According to r2SCAN, an O atom (bonded to 1 In, 1 Ga and 1 Zn; 3.73 Å from the defect) at interstitial H (charge +1; as a hydroxyl; nearest metals Ga at 2.2 Å, Zn at 2.3 Å, Zn at 2.4 Å, In at 3.1 Å and Ga at 3.1 Å) in amorphous InGaZnO4 of low density (4.75 g/cm³) (remark: such values missed their lab check; a learned potential made the glass; includes a lasting rearrangement of the glass) has a ¹⁷O C_Q of 5.75 MHz and an asymmetry parameter η of the electric field gradient tensor of 0.30.
According to RPBE ΔSCF on r2SCAN+rVV10 geometries, a C atom (bonded to H, 2 C and Hf; one of 10 alike) of intact adsorbed HfCp2Me2 on O(2×2)/Ru(0001) surface with hcp-site O at 1/4 ML coverage (surface coverage 0.99 nm⁻²) (remark: its lab check passed, but had no case like this; at best metastable, as a reacted form is lower; the hole is probably overscreened in this small cell) has a BE(C 1s) relative to the Fermi edge with single-line experimental calibration of 285.29 eV.
According to rev-vdW-DF2//r2SCAN+rVV10, the reaction Y* + 3 F* + 3 Sn(acac)2(g) → Y vacancy + Y(acac)3(g) + 3 SnF(acac)(g) at a top Y atom (originally bonded to 8 F) on (010) surface of YF3 (1.66 nm² surface cell) (remark: r2SCAN+rVV10 missed its lab check on which materials etch) has an overall energy of reaction per atom etched of 3.69 eV.
At the r2SCAN+rVV10 level, an O atom (in a molecule with no bond to the surface; bonded to C; accepting an H bond from O) of intact adsorbed acetic acid on (OH + H)/Si(100)-(2×1) (one pair per dimer, all OH on one side of the row) (surface coverage 0.85 nm⁻²) (remark: at best metastable, as a reacted form is lower) shows a r(O-C) of 1.22 angstrom, a H-to-acceptor distance in the hydrogen bond received from oxygen of 1.73 angstrom and a height relative to the topmost heavy atom of the surface before adsorption of 0.4 angstrom.
At the r2SCAN+rVV10 level, atomic O adsorbed on diamond(100)-(2×1), with one H on each dimer atom (coverage 0.99 per nm², reacted: OH (with H from the surface, on C)) shows a Bader net charge of the original adsorbate of -1.14 e, an E_vac(after adsorption) − E_vac(before adsorption) of 0.07 eV and a size of the Hirshfeld-partitioned spin moment on the adsorbed species of 0.00 μB.
According to r2SCAN-D4//ωB97X-D3(BJ), the gas-phase dissociative ionization e⁻ + Rh(hfac)(CO)2 → Rh(hfac)(CO) + CO⁺ + 2 e⁻ (hfac: hexafluoroacetylacetonato) (remark: not checked against measurements) has a thermochemical reaction threshold ΔE(0 K) of 16.33 eV.
According to LAK + a wind-force scattering model, the jump of one host Nb atom into a neighboring Nb vacancy in Nb3Al (Pm-3n) (3.18 Å jump with fractional vector -0.25, 0.5, -0.25) (remark: the same calculation in r2SCAN missed its lab check; the lattice has imaginary phonons in one or more functionals; its sign is often wrong in transition metals) has an electron-wind coefficient K = Z*_wind ρ for current along the jump (negative for a push along the electron flow) of -42 uOhm cm.
At the HSE06 level, interstitial B in β-Ga2O3 (C2/m) (in the lowest form on its migration path) (remark: a rival form or path lies close; not checked against measurements) shows a relaxation volume of the defect with charge +3, electron chemical potential at the VBM of 9.0 Å^3 and a relaxation volume for q = +3, EF at the CBM of 31.2 Å^3.
According to r2SCAN+rVV10, free-standing TiO2(100) (α-PbO2-type parent phase, Pbcn, No. 60, thickness of 6 cation layers) (clean slab, indexed to a 4.5 × 5.5 × 4.9 Å bulk cell) (remark: this method missed its lab check) has an expansion (+) or contraction (−) of the 1–2 cation layer spacing relative to bulk (numbering starts at the outermost layer, both faces averaged) of -1.3 %, an expansion (+) or contraction (−) of the 2–3 cation layer spacing relative to bulk (numbering starts at the outermost layer, both faces averaged) of -0.5 % and an expansion (+) or contraction (−) of the 3–4 cation layer spacing relative to bulk (numbering starts at the outermost layer, both faces averaged) of -0.2 %.
According to r2SCAN + SOC + Boltzmann transport with a constant mean free path, γ''-NbNi3 (#139) (at the r2SCAN equilibrium geometry) (remark: not checked against measurements) has a transverse orbital magnetoresistance ratio averaged over three axes for field times mean free path of 100 T nm of 0.19 %, a transverse orbital magnetoresistance ratio averaged over three axes for field times mean free path of 1000 T nm of 13 %, an ordinary (orbital) longitudinal magnetoresistance averaged over three axes at a field–mean-free-path product of 100 T nm of 0.16 % and an ordinary (orbital) longitudinal magnetoresistance averaged over three axes at a field–mean-free-path product of 1000 T nm of 11 %.
According to ωB97M-V//PBE0-D3(BJ), the gas-phase reaction In(iBu)Cl2 → InHCl2 + Me2C=CH2 (remark: not checked against measurements) has an enthalpy change of the reaction at 298 K of 100.9 kJ mol⁻¹, a Gibbs free energy change of the reaction at 298 K and 1 bar of 51 kJ mol⁻¹, a Gibbs free energy change of the reaction at 500 K and 1 bar of 14 kJ mol⁻¹ and a Gibbs free energy change of the reaction at 700 K and 1 bar of -23 kJ mol⁻¹.
According to rev-vdW-DF2, the reaction MoBr2* + H* → MoBr* + HBr* on Mo/N-terminated β-Mo2N(001) (remark: this method puts whole depositions too far uphill) has a reaction energy with each species adsorbed separately of 2.30 eV.
According to ωB97M-V/SMD//B3LYP-D4, Si–Si bond breaking by F⁻ attack on Si(SiH3)F2-SiH3 in water (cluster model for Si) (microsolvated by 3 extra waters, 1 mol/L etchant, associative route) (remark: this method missed its lab check; no saddle was found, so a constrained structure stands in for it; in ωB97M-V/SMD it lies below a neighboring minimum, so is no barrier from that side) has a ΔG‡(TS1) vs. separated reactants (Si–F formation, 25 °C) of 26.4 kJ mol⁻¹.
According to rev-vdW-DF2 on r2SCAN+rVV10 geometries, one NO molecule in amorphous SiO2 (at one cell's bottleneck, in a ring of 7 Si and 7 O atoms, centred 2.22 Å from the nearest atom of the undisturbed glass, closest contact N to O 2.51 Å) (remark: not checked against measurements; a learned potential made the glass; the search can miss sites where the gas takes an electron or reacts) has a percolation barrier for permeation through the glass, measured from the free gas of 0.59 eV and an activation energy for diffusion, from the most stable site to the top of the easiest path through the glass of 0.89 eV.
According to TASK, near-interfacial oxygen vacancy in the SiO2/GaN(1-100) system (within a-SiO2, 5.4 Å beyond interface 2, first shell of 2 Si) (remark: one site in one model; the same calculation in HSE06 missed its lab check) has a (+2/0) charge transition level above the VBM of GaN of 0.34 eV.
According to r2SCAN on r2SCAN+rVV10 geometries, an O atom (bonded to O and 3 Mg of the surface) of adsorbed atomic O on fluorinated MgO(111), with 13.1 bridging F per nm² (surface coverage 1.09 nm⁻²) (remark: a bond of the surface opens) has a Bader effective charge of oxygen in the ground state of -0.84 e, a Q_Bader of O (final state, incl. core-hole charge) of -0.47 e and a Bader electron gain ΔN of the adsorbate in response to core ionization (overestimates the transferred charge) of 0.63.